With PBE+D3(BJ), we obtain for GaBP₂ in R3m, No. 160 (+2% biaxial strain in the (0001) plane) a C33 of 263.0 GPa, a C44 of 72.52 GPa, a total energy per atom referenced to zero strain of 8.886 meV/atom, an average in-plane normal stress (+ tensile, − compressive) of 4.418 GPa and a Poisson's ratio νH in the Hill approximation of 0.181.